formula & space group & case & method & remark & result & observed \\
\hline
diamond-cubic Ge & Fd-3m & - & r2SCAN meta-GGA & - & average lattice thermal conductivity at 300 K 61.58 W/m-K; Tr(κL)/3 at 300 K with zero isotopic mass variance 69.86 W/m-K & thermal conductivity = 59 W/(m K) (300 K) \\
GaAl2N3 & P4/nmm, no. 129 & +2.4% isotropic strain within the (110) plane & PET-OMat-S+D3(BJ) (machine-learned potential) & - & average lattice thermal conductivity at 300 K 10.90 W/m-K; phonon thermal conductivity perpendicular to the c-axis at 300 K 11.87 W/m-K; κL,c(300 K) 8.964 W/m-K; Tr(κL)/3 at 300 K with zero isotopic mass variance 10.95 W/m-K & - \\
Cd3ZnS2Se2 & P3m1, no. 156 & - & PET-OMat-S (machine-learned potential) & - & average lattice thermal conductivity at 300 K 6.651 W/m-K; phonon thermal conductivity perpendicular to the c-axis at 300 K 6.696 W/m-K; κL,c(300 K) 6.560 W/m-K; Tr(κL)/3 at 300 K with zero isotopic mass variance 6.827 W/m-K & - \\
InS & Pnnm, no. 58 & - & PET-OMAD-S (machine-learned potential) & - & average lattice thermal conductivity at 300 K 3.927 W/m-K; Tr(κL)/3 at 300 K with zero isotopic mass variance 3.935 W/m-K & - \\
zinc-blende BeS & F-43m & -2% biaxial strain in the (110) plane & PET-OMat-S (machine-learned potential) & - & average lattice thermal conductivity at 300 K 200.4 W/m-K; Tr(κL)/3 at 300 K with zero isotopic mass variance 220.6 W/m-K & - \\
B2AsP & P-4m2, no. 115 & - & PET-OMat-S (machine-learned potential) & - & average lattice thermal conductivity at 300 K 340.7 W/m-K; phonon thermal conductivity perpendicular to the c-axis at 300 K 371.1 W/m-K; κL,c(300 K) 280.0 W/m-K; Tr(κL)/3 at 300 K with zero isotopic mass variance 362.0 W/m-K & - \\
ordered In0.5Al0.5N & P3m1, no. 156 & - & PET-MAD-S 1.6 (machine-learned potential) & - & average lattice thermal conductivity at 300 K 96.25 W/m-K; phonon thermal conductivity perpendicular to the c-axis at 300 K 104.7 W/m-K; κL,c(300 K) 79.28 W/m-K; Tr(κL)/3 at 300 K with zero isotopic mass variance 97.42 W/m-K & - \\
ordered Mg0.6Zn0.4O & I4/mmm, no. 139 & shear strain of +1.8% between the [001] and [100] directions & r2SCAN meta-GGA & - & average lattice thermal conductivity at 300 K 14.04 W/m-K; phonon thermal conductivity perpendicular to the c-axis at 300 K 15.31 W/m-K; Tr(κL)/3 at 300 K with zero isotopic mass variance 14.35 W/m-K & - \\
ordered Si0.5Sn0.5 & Iba2, no. 45 & - & DFT (PBEsol) & doubtful: two programs disagree under PBEsol; metallic, and in good metals electrons carry most of the heat; the lattice part leaves out scattering by electrons, so may be too high & average lattice thermal conductivity at 300 K 2.119 W/m-K & - \\
double perovskite Cs2NaYF6 & - & - & r2SCAN meta-GGA & - & average lattice thermal conductivity at 300 K 1.100 W/m-K; Tr(κL)/3 at 300 K with zero isotopic mass variance 1.100 W/m-K & - \\
AgHg2GaSe4 & I-42m, no. 121 & - & r2SCAN meta-GGA & doubtful & average lattice thermal conductivity at 300 K 0.421 W/m-K; phonon thermal conductivity perpendicular to the c-axis at 300 K 0.449 W/m-K; κL,c(300 K) 0.366 W/m-K; Tr(κL)/3 at 300 K with zero isotopic mass variance 0.423 W/m-K & - \\
B3 MgSe & - & - & PET-MAD-S 1.6 (machine-learned potential) & - & average lattice thermal conductivity at 300 K 24.95 W/m-K; Tr(κL)/3 at 300 K with zero isotopic mass variance 27.91 W/m-K & - \\
Zn2SiO4 & I-42m & at 12 GPa & PET-OMat-S+D3(BJ) (machine-learned potential) & - & average lattice thermal conductivity at 300 K 9.129 W/m-K; phonon thermal conductivity perpendicular to the c-axis at 300 K 8.141 W/m-K; κL,c(300 K) 11.11 W/m-K; Tr(κL)/3 at 300 K with zero isotopic mass variance 9.300 W/m-K & - \\
2H-InCuO2 & P6_3/mmc, no. 194 & - & DFT (PBEsol) & - & average lattice thermal conductivity at 300 K 26.06 W/m-K; phonon thermal conductivity perpendicular to the c-axis at 300 K 22.52 W/m-K; κL,c(300 K) 33.15 W/m-K; Tr(κL)/3 at 300 K with zero isotopic mass variance 26.61 W/m-K & - \\
InGaZnO4 & Imma, no. 74 & - & PET-OMat-S (machine-learned potential) & - & average lattice thermal conductivity at 300 K 10.43 W/m-K; Tr(κL)/3 at 300 K with zero isotopic mass variance 10.52 W/m-K & - \\
InAl2PAs2 & Imm2, no. 44 & at p = 2 GPa & PET-MAD-S 1.6+D3(BJ) (machine-learned potential) & - & average lattice thermal conductivity at 300 K 26.07 W/m-K; Tr(κL)/3 at 300 K with zero isotopic mass variance 26.11 W/m-K & - \\
PdSO4 & C2/c & - & DFT (PBEsol) & doubtful & average lattice thermal conductivity at 300 K 7.618 W/m-K; Tr(κL)/3 at 300 K with zero isotopic mass variance 7.674 W/m-K & - \\
BaY2O4 & Fd-3m & +1.5% biaxial strain in the (110) plane & PET-OMAD-S (machine-learned potential) & - & average lattice thermal conductivity at 300 K 6.310 W/m-K; Tr(κL)/3 at 300 K with zero isotopic mass variance 6.322 W/m-K & unstrained BaY2O4 (orthorhombic, Pnma): thermal conductivity = 3.1 W/(m K) (298 K) \\
Ag2ZnSnS4 & I-4, no. 82 & - & PET-OMat-S (machine-learned potential) & - & average lattice thermal conductivity at 300 K 1.078 W/m-K; phonon thermal conductivity perpendicular to the c-axis at 300 K 1.122 W/m-K; κL,c(300 K) 0.991 W/m-K; Tr(κL)/3 at 300 K with zero isotopic mass variance 1.082 W/m-K & - \\
ordered Mg0.25Zn0.75Te & P-4m2, no. 115 & - & PET-OMAD-S (machine-learned potential) & - & average lattice thermal conductivity at 300 K 11.53 W/m-K; phonon thermal conductivity perpendicular to the c-axis at 300 K 13.12 W/m-K; κL,c(300 K) 8.357 W/m-K; Tr(κL)/3 at 300 K with zero isotopic mass variance 11.91 W/m-K & - \\
ordered Mg0.375Zn0.625S & P3m1, no. 156 & - & PET-OMat-S (machine-learned potential) & - & average lattice thermal conductivity at 300 K 12.27 W/m-K; phonon thermal conductivity perpendicular to the c-axis at 300 K 14.24 W/m-K; κL,c(300 K) 8.322 W/m-K; Tr(κL)/3 at 300 K with zero isotopic mass variance 12.70 W/m-K & - \\
ordered Cd0.75Hg0.25Se & P-43m, no. 215 & - & PET-MAD-S 1.6 (machine-learned potential) & - & average lattice thermal conductivity at 300 K 1.198 W/m-K; Tr(κL)/3 at 300 K with zero isotopic mass variance 1.208 W/m-K & - \\
ordered Ga0.25Al0.75N & P3m1, no. 156 & uniaxial [0001] strain of +1.2% & PET-MAD-S 1.6 (machine-learned potential) & - & average lattice thermal conductivity at 300 K 137.9 W/m-K; phonon thermal conductivity perpendicular to the c-axis at 300 K 167.7 W/m-K; κL,c(300 K) 78.24 W/m-K; Tr(κL)/3 at 300 K with zero isotopic mass variance 142.7 W/m-K & - \\
rock-salt MgS & - & - & PET-OMat-S (machine-learned potential) & - & average lattice thermal conductivity at 300 K 15.41 W/m-K; Tr(κL)/3 at 300 K with zero isotopic mass variance 16.10 W/m-K & - \\